With r2SCAN + T-matrix and Boltzmann transport, we obtain for a La_Ge center in zinc blende Ge0.5Si0.5 (ordered model, q = -1, La relaxed off-site, interstitial–vacancy-like geometry, without phonon–carrier scattering, n_def = 1×10²⁰ cm⁻³) (remark: this method missed its lab check on dopants that give free carriers; the real, disordered material conducts heat much less well; rough, as an atom is too loosely held to be harmonic) a lattice thermal conductivity at 200 K of 27.8 W/(m K), a lattice thermal conductivity at 400 K of 18.1 W/(m K) and a lattice thermal conductivity at 600 K of 14.6 W/(m K).
Calculations on the reaction Mo(CO)6 → Mo(CO)5* + CO at a full inhibitor layer of butanoic acid (bound by nPrCOOH + OH* → C4H7O2* + H2O; 3.4 per nm²), less one molecule per cell, on non-crystalline SiO2 with 4.1 surface OH groups per square nanometer (10 Pa gas pressure, 1.45 nm² cell) with transition-state theory on r2SCAN+rVV10 (remark: not checked against measurements; one patch of a glass that a learned potential made; the slab has a lower form; with estimated vibrations) yield a log10 of the net rate per site in s⁻¹, ignoring competing reactions (150 °C) of -8.3, a log10 of the net rate per site in s⁻¹, ignoring competing reactions (250 °C) of -6.8 and a log10 of the net rate per site in s⁻¹, ignoring competing reactions (350 °C) of -5.7.
With harmonic transition-state theory on rev-vdW-DF2, we obtain for the reaction H2* + F* → HF* + H* on Si-terminated IrSi(011) (axes b < a < c) (remark: this method missed its lab check on barriers) a log10 of the forward rate constant in s⁻¹ (200 °C, per site at unit coverages) of -5.0, a log10 of the forward rate constant in s⁻¹ (300 °C, per site at unit coverages) of -2.5, a log10 of the forward rate constant in s⁻¹ (400 °C, per site at unit coverages) of -0.8 and a log10 of the backward rate constant in s⁻¹ (300 °C, per site at unit coverages) of 8.2.
With rev-vdW-DF2, we obtain for Ta(CH3)2Cl2(ads) → Ta(CH3)2Cl(ads) + Cl(ads) on Al-terminated Al3Ta(110) a Ta-Cl distance in the transition state (breaking bond) of 3.44 Å, a magnitude of the transition state's imaginary frequency (rigid slab) of 82 cm-1, a net Bader charge on the adsorbate in the transition state of -2.25 e and a zero-point correction to the forward barrier of -0.02 eV.
With r2SCAN ΔSCF on r2SCAN+rVV10 geometries, we obtain for an O atom (bonded to C and Si, and to Al of the surface) of intact adsorbed Si(OEt)4 on bare α-Al2O3(0001) (coverage 0.73 per nm²) (remark: not checked against measurements) a core-level O 1s binding-energy shift (relative to O bonded to C and Si in gaseous Si(OEt)4) of 1.39 eV, an initial-state part of the O 1s shift (relative to O bonded to C and Si in gaseous Si(OEt)4) of 2.43 eV and a final-state (screening) part of the O 1s shift (relative to O bonded to C and Si in gaseous Si(OEt)4) of -1.04 eV.
Calculations on GeH2I⁻(g) → GeHI(g) + H⁻(g) with ωB97M-V//ωB97X-D3(BJ) (remark: not checked against measurements) yield a dissociation energy at 0 K of 3.69 eV.
Calculations on a single nickel adatom on a bare InP(110) surface (with any surface reaction taken into account) with rev-vdW-DF2 (remark: the same calculation in r2SCAN+rVV10 missed its lab check; an atom lies within the surface; it reacts with the surface, and a lower structure may well be missing; the program warned about an electronic state) yield a binding energy against the free atom (positive if bound) of 3.90 eV.
With r2SCAN-D4//ωB97X-D3(BJ), we obtain for the gas-phase dissociative electron attachment e⁻ + PHMe → PMe + H⁻ (remark: not checked against measurements) a thermochemical threshold energy at 0 K of 2.47 eV.